First-principles data

Within DFT-PBE, Al3Rh [No. 123] is found to have a calculated bandgap energy of 0.00 eV.